- K2NiF4-type Ba2ZrO4, at 3 GPa: B3LYP computed smallest direct gap 5.189 eV
- NaLiTiF6 (P312): HSE06 computed smallest direct gap 7.071 eV
- Zn2SSe (No. 156), +2.25% uniaxial strain along [0001]: r2SCAN computed smallest direct gap 1.940 eV
- HgAlSBr (No. 8): PBEsol computed smallest direct gap 2.075 eV